First-principles data

## In2Al3GaAs4P2 (Cm), at 1 GPa
PET-OMat-S+D3(BJ) (machine-learned potential) results
lowest optical-branch frequency at the BZ center (negative for an imaginary mode): 21.44 cm-1

## Ag2SnSTe2 (Cmc21, no. 36)
PET-OMat-S (machine-learned potential) results
average volume per atom: 30.9 Å^3/atom

## InGa2Sb3 (C2/m, no. 12)
DFT-PBEsol results
lowest optical-branch frequency at the BZ center (negative for an imaginary mode): 29.59 cm-1
average κL at 300 K: 8.504 W/m·K
orientation-averaged phonon thermal conductivity at 300 K for isotopically pure material: 8.555 W/m·K

## luzonite-type InGa3N4, +2% uniaxial deformation along [110]
DFT-PBEsol results
strain energy: 3.217 meV per atom
tension-positive uniaxial stress: 4.462 GPa